Computed values

Task: estimate the transition-state theory on ωB97M-V//r²SCAN+rVV10 result for the reaction O-H* + BuCN → O-(BuCN·H)* (BuCN = pentanenitrile) on a-Al2O3 with an OH site density of 7.2 sites/nm² (at a gas pressure of 10 Pa, in a 1.11 nm² simulation cell) (remark: r2SCAN+rVV10 missed its lab check on sticking probabilities; a higher saddle may lie on the way; one patch of a glass that a learned potential made; the product can fall back, so it assumes a further step that takes 1 s; the slab has a lower form).
Answer: log10 of the net rate per site in s⁻¹, ignoring competing reactions (150 °C) -8.9, log10 of the net rate per site in s⁻¹, ignoring competing reactions (250 °C) -9.8, log10 of the net rate per site in s⁻¹, ignoring competing reactions (350 °C) -10.6 and log10 of the net rate per site in s⁻¹, ignoring competing reactions (450 °C) -11.1

Q: What does HSE06 give for B on Al's site next to a vacancy of Al in wurtzite AlN in P63mc (charge 0, spin 3/2, about C1 symmetry, nucleus: B with 4 N at 1.59 to 1.67 Å, part of the defect, 1.59 Å from the atom with the most spin)?
A: The quadrupole coupling eQVzz/h of ¹¹B is -0.33 MHz, the field-gradient asymmetry η is 0.67, the net spin on the atom (in its Voronoi cell) is -0.012 electrons, the net s spin on the atom (in its PAW sphere) is -0.005 electrons and the net p spin on the atom (in its PAW sphere) is -0.014 electrons.

Task: estimate the LAK on r²SCAN geometries result for an O atom (bonded to 2 Ga and 1 Zn; 2.14 Å from the defect) at interstitial H (charge -1; as a hydroxyl; nearest metals Ga at 2.5 Å, Ga at 2.6 Å, Ga at 2.6 Å, Ga at 2.7 Å and Ga at 2.8 Å) in amorphous Ga-Zn oxide (Ga:Zn = 5:1) (remark: such values missed their lab check; a learned potential made the glass; metals trap two of the electrons, and in HSE06 such forms are almost never as stable as charge +1).
Answer: quadrupole coupling C_Q of ¹⁷O 3.62 MHz

Q: What does r²SCAN+rVV10//rev-vdW-DF2 give for the reaction Al(iPr-amd)(CH3)2* → Al(CH3)2* + iPr-amd* on Cu(111) (iPr-amd: N,N'-diisopropylacetamidinate) (remark: the same calculation in rev-vdW-DF2 missed its lab check)?
A: The activation barrier from the adsorbed reactant is 0.68 eV and the energy of the transition state relative to the gas-phase reactant is -0.55 eV.

Q: What does ωB97M-V//ωB97X-D3(BJ) give for gaseous Ta(OH)2 (name: dihydroxotantalum) (remark: a ground state's spin is unsure)?
A: The electronic energy of the quartet relative to the doublet is 0.27 eV.

Q: What does RPBE//r²SCAN+rVV10 give for the reaction SiH2CH3* + H* → SiH2* + CH4(g) (elimination from an adsorbed fragment; the group's CH3 leaves with the other site's H) at two bonded surface atoms (Ge-SiH2CH3 and Ge-H) on otherwise hydrogen-covered (110) surface of silicon (1.25 nm² supercell) (remark: not checked against measurements; the path's product lies well above the lowest)?
A: The reverse barrier (from the adsorbed products) is 1.10 eV.

Q: What does r²SCAN ΔSCF on r²SCAN+rVV10 geometries give for a C atom (in C14H17Ru; bonded to 2 H and C, and to 2 Ru of the surface) of the adsorbed product of the step Ru(EtCp)2 → C14H17Ru* + H* (Ru(EtCp)2 dissociates at a C-H bond of an ethyl's CH3) on Ru(0001) (clean surface) (coverage = 0.99/nm2) (remark: not checked against measurements; the product may have lower forms)?
A: The core-level C 1s binding-energy shift (relative to C bonded to H, 2 C and Ru in gaseous Ru(EtCp)2, 1.43, 1.43 and 2.18 Å from its heavy neighbours, after adding the adsorbate-free surface's work function) is -0.47 eV, the initial-state part of the C 1s shift (relative to C bonded to H, 2 C and Ru in gaseous Ru(EtCp)2, 1.43, 1.43 and 2.18 Å from its heavy neighbours, after adding the adsorbate-free surface's work function) is 2.05 eV and the final-state (screening) part of the C 1s shift (relative to C bonded to H, 2 C and Ru in gaseous Ru(EtCp)2, 1.43, 1.43 and 2.18 Å from its heavy neighbours, after adding the adsorbate-free surface's work function) is -2.52 eV.

Q: What does rev-vdW-DF2 give for the loss of one H atom from adsorbed CH3CCH to the Mo(110) surface, leaving CH2CCH* and H* (remark: this method missed its lab check)?
A: The activation barrier from the adsorbed reactant is 0.67 eV and the energy of the transition state relative to the gas-phase reactant is -3.36 eV.

Task: estimate the HSE06 result for tetragonal HfO2 (P42/nmc) whose cation sites are 3.12% La and 3.12% Gd and whose O sites are 1.56% vacant for charge compensation (stress-free, Hf30LaGdO63 SQS supercell, one configuration) (remark: not checked against measurements; the tetragonal cell is distorted, and is tetragonal only on average).
Answer: shortest edge of the pseudocubic cell 5.104 Å, middle edge of the pseudocubic cell 5.108 Å and longest edge of the pseudocubic cell 5.192 Å

Task: estimate the B2GP-PLYP-D3(BJ)//ωB97X-D3(BJ) result for the gas-phase dissociative ionization e⁻ + SnCl2(py) → SnCl2⁺ + pyridine + 2 e⁻ (py: pyridine) (remark: not checked against measurements).
Answer: thermochemical threshold energy at 0 K 11.05 eV

Q: What does DD-RSH-CAM give for rhodium substituting for gallium (RhGa) in beta-gallium sesquioxide (4i Wyckoff site, 6 O neighbours, mean distance 2.00 Å) (remark: the carriers may be the host's own; a charge may not be stable)?
A: The highest stable charge is 2 e.

Q: What does r²SCAN+rVV10 give for P_S in free-standing monolayer 2H-MoS2 (remark: a lower bound, as the guest's own compounds aren't counted; not checked against measurements)?
A: The formation energy when neutral (Mo-rich, with P from black P) is 0.69 eV and the formation energy when neutral (S-rich, with P from black P) is 2.07 eV.

Task: estimate the binary-encounter-Bethe (BEB) theory on Hartree-Fock orbitals with an ωB97M-V threshold result for gaseous CoCp(CO)2 (name: dicarbonyl(cyclopentadienyl)cobalt) (remark: not checked against measurements; its ionization threshold is unsure; Hartree-Fock's electronic state may differ from DFT's).
Answer: total electron-impact ionization cross section at 50 eV 15.9 Å², total electron-impact ionization cross section at 70 eV 17.6 Å², total electron-impact ionization cross section at 100 eV 17.9 Å², total electron-impact ionization cross section at 200 eV 15.3 Å², total electron-impact ionization cross section at 500 eV 9.65 Å² and total electron-impact ionization cross section at 1000 eV 6.04 Å²

Task: estimate the r2SCAN result for an O atom (bonded to 2 In, 1 Ga and 1 Zn at 1.98 to 2.31 Å) in amorphous In-Ga-Zn-O (In:Ga:Zn = 3:1:1) (non-defective cell, melt-quench realization 2) (remark: such values missed their lab check; a learned potential made the glass).
Answer: quadrupole coupling C_Q of ¹⁷O 3.76 MHz and field-gradient asymmetry η 0.15

Q: What does DD-r²SCAN give for substitutional ruthenium (RuGe) in diamond-cubic germanium in Fd-3m (ground-state configuration in each charge state)?
A: The lowest principal value of the elastic dipole (positive if it expands the crystal) (charge -1, Fermi level at the valence band top) is -3.6 eV, the middle principal value of the elastic dipole (positive if it expands the crystal) (charge -1, Fermi level at the valence band top) is -3.0 eV and the highest principal value of the elastic dipole (positive if it expands the crystal) (charge -1, Fermi level at the valence band top) is 3.4 eV.

Task: estimate the rev-vdW-DF2 result for the reaction C2H6* → C2H5* + H* on Al-terminated γ-TiAl(110) (remark: this method missed its lab check).
Answer: activation barrier from the adsorbed reactant 1.45 eV and energy of the transition state relative to the gas-phase reactant 1.26 eV

Task: estimate the LDA on r²SCAN+rVV10 geometries result for an O vacancy at the 180° domain wall on (100) in polar orthorhombic (Pca2₁) Hf0.5Zr0.5O2 (with the tetragonal pattern reversed and the polar layers in register, cations ordered in planes that alternate along c, charge +2, defect at (0.25, 0.75, 0.25) of the non-polar parent's cell, 3-fold O site, one defect per 51 Å² of wall, wall moving with oxygen crossing the cation plane) (remark: not checked against measurements).
Answer: barrier for the same area of wall without the defect 0.138 eV

Task: estimate the r²SCAN-D4//ωB97X-D3(BJ) result for the gas-phase dissociative ionization e⁻ + AlH(OMe) → Al(OMe)⁺ + H + 2 e⁻ (remark: not checked against measurements).
Answer: thermochemical threshold energy at 0 K 10.16 eV

Task: estimate the ωB97X-D3(BJ) result for the gas-phase reaction Si(OCH3)3(CH2CH2CH3) + Si(O)(OSiH3)3 → Si(OCH2)(OCH3)2(CH2CH2CH3) + Si(OH)(OSiH3)3 (second reactant: a molecular model of a non-bridging oxygen, which is an Si-O radical; surface modeled: silica).
Answer: O-H distance (new bond in the second product) 0.96 Å, O-H Mayer bond order (new bond in the second product) 0.93 and Hirshfeld charge on the O at the reaction site in the second product -0.31 e

Task: estimate the binary-encounter-Bethe (BEB) theory on Hartree-Fock orbitals with an ωB97M-V threshold result for gaseous RhF (name: rhodium monofluoride) (remark: not checked against measurements; Hartree-Fock's electronic state may differ from DFT's).
Answer: total electron-impact ionization cross section at 10 eV 0.0310 Å², total electron-impact ionization cross section at 12 eV 0.252 Å², total electron-impact ionization cross section at 15 eV 0.963 Å², total electron-impact ionization cross section at 20 eV 2.40 Å², total electron-impact ionization cross section at 30 eV 4.33 Å² and total electron-impact ionization cross section at 50 eV 6.01 Å²

Q: What does RPBE on r²SCAN+rVV10 geometries give for Ni adatom on free-standing DV-graphene with 4 rim C atoms exchanged for O (remark: the same calculation in r2SCAN+rVV10 missed its lab check)?
A: The binding energy (at its deepest site, against the free atom, positive if bound) is 1.08 eV and the energy relative to an adatom on the pristine sheet (at its deepest site) is -0.32 eV.

Q: What does HISS give for one N atom replacing one O atom in amorphous In-Ga oxide (In:Ga atomic ratio 1:2) (first shell of the O site before the defect is introduced: Ga at 1.78 Å, In at 2.05 and 2.12 Å) (remark: a learned potential made the glass; not checked against measurements, and a related check on crystals missed; a single hole may be bound too weakly; one site in one model; includes a lasting rearrangement of the glass)?
A: The transition level below conduction band (+1/0) is 2.95 eV and the transition level above valence band (+1/0) is 0.83 eV.

Q: What does r²SCAN ΔSCF on r²SCAN+rVV10 geometries give for a C atom (in C2H6InO3; bonded to 3 H and O) of the adsorbed product of the step O-InMe2* + O3 → O-InMe(OOOMe)* (earlier: InMe3 binds at O-H and loses Me as CH4) on α-cristobalite SiO2(101) with 4.9 single silanols per nm² (coverage 0.61 per nm²) (remark: not checked against measurements; the product may have lower forms)?
A: The core-level C 1s binding-energy shift (relative to C bonded to 3 H and In in gaseous InMe3) is 2.72 eV, the initial-state part of the C 1s shift (relative to C bonded to 3 H and In in gaseous InMe3) is 2.58 eV and the final-state (screening) part of the C 1s shift (relative to C bonded to 3 H and In in gaseous InMe3) is 0.14 eV.

Q: What does r²SCAN-D4//PBE0-D3(BJ) give for the gas-phase reaction Al(CH3CH(CH3)O)(N(CH3)2)2 → AlH(CH3CH(CH3)O)(N(CH3)2) + CH3NCH2 (remark: not checked against measurements)?
A: The reaction enthalpy at 298 K is 168.4 kJ/mol.

Q: What does DD-PBE0 on r²SCAN+rVV10 geometries give for rutile-phase TiO2 containing 1 Mg in place of Ti and 1 vacant O site per 8 formula units (lowest-energy arrangement considered, (101) film with in-plane lattice parameters fixed to those of RuO2, SG P1) (remark: not checked against measurements; for one orientation of the dopants)?
A: The calculated band gap is 3.63 eV.

Task: estimate the DD-PBE0 on HSE06 geometries result for tungsten substituting for silicon (WSi) in 4H-carborundum (4H polytype, charge +1, spin 1/2, on the quasi-cubic site of Si, about Cs symmetry, nucleus: Si with 4 C at 1.87 to 1.91 Å, 3.06 Å from the atom with the most spin, mean of 2 alike) (remark: the isotropic part lacks core polarization).
Answer: isotropic ²⁹Si hyperfine coupling a -17.1 MHz and axial ²⁹Si hyperfine coupling b (A∥ = a + 2b) -0.88 MHz

Task: estimate the PBEsol result for perovskite SrHfO3:Ba (4 Ba_Sr per 8 f.u.) (Pmm2 (No. 25), one unstressed SQS cell, pseudocubic setting with a ≤ b ≤ c) (remark: not checked against measurements).
Answer: lattice constant a 4.108 Å, lattice constant b 4.111 Å, lattice constant c 4.134 Å, volume per formula unit 69.80 Å³ and mean bond angle at the anions that join octahedra 164.0 degrees

Task: estimate the HSE06 on r²SCAN geometries result for an O atom (bonded to 1 In, 1 Ga and 2 Zn; 3.61 Å from the defect) at interstitial H (charge +1; as a hydroxyl; nearest metals Ga at 2.4 Å, In at 2.5 Å, Ga at 2.5 Å, Zn at 2.6 Å and Ga at 2.9 Å) in amorphous In-Ga-Zn-O (In:Ga:Zn = 2:2:1) (remark: such values missed their lab check; a learned potential made the glass).
Answer: quadrupole coupling C_Q of ¹⁷O -1.58 MHz

Q: What does r²SCAN+rVV10 give for a Si atom (bonded to N and 3 C) of intact adsorbed trimethyl(pyrrolidino)silane on hydroxylated (-111) surface of monoclinic HfO2 with 2.3 terminal and 2.3 bridging OH groups per nm² (coverage = 0.76/nm2)?
A: The bond length Si-N is 1.83 Å, the shortest bond length Si-C is 1.87 Å, the longest bond length Si-C is 1.88 Å and the height above the adsorbate-free surface's top heavy atom is 2.0 Å.

Task: estimate the RPBE//r²SCAN+rVV10 result for (dimethylamino)trimethylsilane adsorbed on bare Co(0001) (0.84 nm² cell) (remark: not checked against measurements).
Answer: molecular adsorption energy (negative if bound) 0.67 eV

Task: estimate the HSE06 on r²SCAN geometries result for an O atom (bonded to 1 In, 2 Ga and 1 Zn; 3.17 Å from the defect) at an O vacancy holding one H (charge +1; as H on metal; the missing O was bonded to 1 Ga and 3 Zn; nearest metals Zn at 1.7 Å, Zn at 1.9 Å, Zn at 2.2 Å, Ga at 2.9 Å and Zn at 2.9 Å) in amorphous In-Ga-Zn-O (In:Ga:Zn = 1:3:6) (remark: such values missed their lab check; a learned potential made the glass).
Answer: quadrupole coupling C_Q of ¹⁷O 3.79 MHz

Q: What does PBE0-D3(BJ) give for gaseous SbH2(OH)?
A: The Sb-H distance (centre to ligand) is 1.722 Å, the Sb-O distance (centre to ligand) is 1.970 Å, the intrinsic atomic orbital charge on the central Sb is 0.73 e and the Bader charge on the central Sb is 1.33 e.